DFT results

LAK predicts that monoclinic AlNbO4 (+1.2% axial strain in the [100] direction) has an energy relative to the unstrained cell of 1.080 meV/atom and a uniaxial stress, positive in tension of 2.645 GPa. PBEsol+D3(BJ) gives cubic TeZn (F-43m) ((110) biaxial strain, ε = -1%) an energy relative to the unstrained cell of 2.019 meV/atom and a mean in-plane stress, positive in tension of -1.045 GPa. EDIP (force field) predicts that SiC (P3m1) (+2.4% biaxial strain in the (10-10) plane) has an energy relative to the unstrained cell of 17.63 meV/atom and a mean in-plane stress, positive in tension of 11.00 GPa. r2SCAN predicts that LuTa3O9 (P21/m) (-1.5% biaxial strain in the (100) plane) has an energy relative to the unstrained cell of 6.102 meV/atom and a mean in-plane stress, positive in tension of -5.004 GPa. LDA gives cubic AsK3 (Fm-3m) (+2% (110) biaxial strain, out-of-plane dimension fixed) an energy relative to the unstrained cell of 3.264 meV/atom and a mean in-plane stress, positive in tension of 0.827 GPa. PBEsol gives trigonal ordered In0.5Ga0.5P (P3m1) (+3% shear deformation between [11-20] and [1-100]) an energy relative to the unstrained cell of 2.496 meV/atom and a shear stress of 1.175 GPa. PBEsol gives monoclinic AlGa2InO6 (Cm) (+1.5% (001) biaxial strain, out-of-plane dimension fixed) an energy relative to the unstrained cell of 5.349 meV/atom and a mean in-plane stress, positive in tension of 5.292 GPa. PET-MAD-S 1.6 (machine-learned potential) gives NaCuS (P4/nmm) (+3% biaxial strain in the (001) plane) an energy relative to the unstrained cell of 8.596 meV/atom and a mean in-plane stress, positive in tension of 2.569 GPa.